First-principles data

compound & space group & case & method & remark & result \\
\hline
Si–Si bond rupture on H₂O attack in aqueous medium (silicon represented by the cluster Si(SiH3)F2–SiH3) & - & 6 additional explicit water molecules, pure water, associative pathway, not the lowest one found & r²SCAN-D4/SMD//B3LYP-D4 & this method missed its lab check & Δ‡G at 25 °C (greatest increase from the reactants or any preceding local minimum) 66.3 kJ/mol \\
gaseous MoF(OH) & - & name: fluoro(hydroxo)molybdenum & binary-encounter-Bethe (BEB) theory on G0W0 levels//ωB97X-D3(BJ) & not checked against measurements & electron-impact ionization rate constant (Maxwellian EEDF, Te = 2 eV) 4e-16 m³/s; electron-impact ionization rate constant (Maxwellian EEDF, Te = 3 eV) 2.6e-15 m³/s; electron-impact ionization rate constant (Maxwellian EEDF, Te = 5 eV) 1.4e-14 m³/s; electron-impact ionization rate constant (Maxwellian EEDF, Te = 10 eV) 6.5e-14 m³/s \\
amorphous SiO2 with 4.1 Si-CH3 per nm² & - & one impact of a neutral 25 eV Ar atom, incident along the normal, on a line that passes 0.98 Å from H 1.2 Å above the top and 1.54 Å from H 1.4 Å above the top, slab at 0 K & r²SCAN molecular dynamics & one trajectory, not a mean; a learned potential made the glass & Ar projectile depth at deepest penetration (from the topmost host atom, positive downward) 3.87 Å; minimum projectile–C distance along the trajectory 2.10 Å; minimum projectile–H distance along the trajectory 1.81 Å; minimum projectile–O distance along the trajectory 2.28 Å; minimum projectile–Si distance along the trajectory 1.87 Å \\
GaN & - & interstitial gold, charge 0, spin 1/2, about C1 symmetry, nucleus: N with 3 Ga at 1.92 to 1.95 Å and 1 Au at 2.04 Å, 2.7 Å from the atom with the most spin & PBEsol on HSE06 geometries & - & isotropic part of the nitrogen-14 hyperfine tensor 29.1 MHz; dipolar hyperfine coupling T of ¹⁴N (A∥ = A_iso + 2T) 5.19 MHz; ¹⁴N nuclear quadrupole coupling constant 1.40 MHz; ∫(ρ↑ − ρ↓) dV over the atom's Voronoi cell 0.106 electrons \\
2H-MoSe2 (space group P63/mmc) with Cl replacing 1% of the Se atoms (3.2×10²⁰ cm⁻³) & - & bulk layered material, dopants in the neutral charge state, periodically repeated, pristine-host r2SCAN+rVV10 cell, 3m point symmetry at the dopant site, without SOC & r²SCAN on r²SCAN+rVV10 geometries & the same calculation in HSE06 missed its lab check; another form is close in energy, and other methods may prefer it & calculated host band gap change from the same number of free electrons alone (jellium countercharge, no dopant atoms) -0.001 eV \\
SnO2 & P42/mnm & cleavage on the (100) plane, rutile-type structure, cut between atomic planes 0.53 Å apart, with O outermost on both sides & HSE06 on r²SCAN geometries & not checked against measurements & relaxed cleavage energy (sum over both faces, 1×1 cell) 2.63 J/m2 \\
baddeleyite-type HfO2 & - & carbon–lanthanum defect pair (C(O)–La(Hf)), 4-coordinate O site, mean O–Hf bond length 2.20 Å, spin-only moments 1 μB (charge 0) and 0 μB (charge -1) & r2SCAN & this method missed its lab check & acceptor ionization energy (0/-) 2.50 eV; (0/-) defect level below the bottom of the conduction band 2.09 eV \\
H-covered InN(000-1) & - & reaction GaCl(g) + H* → GaHCl* (insertion in a surface bond) at a surface N atom, H on three top atoms in four, 1.30 nm² cell & HSE06-D3(BJ)//r²SCAN+rVV10 & not checked against measurements & adsorption energy prior to reaction, negative for binding -1.88 eV; E(product) − E(separated reactants) -0.87 eV \\
Os & P63/mmc & Ag on Os's site & PBEsol on r²SCAN geometries & not checked against measurements & E_sol(Ag) vs. bulk Ag 2.51 eV \\
gaseous InCl2(OPh) & - & name: dichloro(phenoxo)indium & binary-encounter-Bethe (BEB) theory on Hartree-Fock orbitals with an ωB97M-V threshold & this method missed its lab check & maximum total electron-impact ionization cross section 22.6 Å² \\
amorphous In-Ga oxide (In:Ga = 3:1) & - & O atom (bonded to 2 In and 1 Ga; to 3 In and 1 Ga without the defect; 2.84 Å from the defect) at an O vacancy with one H 3.7 Å away (charge -1; as H on metal; the missing O was bonded to 2 In and 1 Ga; the metals nearest to the vacant site are In at 2.0 Å, In at 2.0 Å, In at 3.4 Å, In at 3.4 Å and In at 3.5 Å) & r2SCAN & not checked against measurements; a learned potential made the glass; metals trap two of the electrons, and in HSE06 such forms are almost never as stable as charge +1; without the cell's charged background, about 0.2 eV higher per unit of positive charge; with the core hole its sign may differ & initial-state O 1s core-level shift (CLS) from the mean O binding energy in the defect-free film -0.18 eV; ΔEB(O 1s, initial state) with respect to the same site in the defect-free cell -0.14 eV \\
rhombohedral LaAlO3 & R-3c & hafnium–vacancy defect pair (Hf(Al)–Va(O)), charge +1, atom: O with 1 Al at 1.86 Å, 1 Hf at 2.01 Å and 4 La at 2.59 to 2.93 Å, 2.0 Å from the defect & r2SCAN & the vacancy's electrons may be shared out unevenly & ground-state Bader charge of O -1.45 e; Bader charge difference Δq of O (defective minus pristine crystal) 0.10 e \\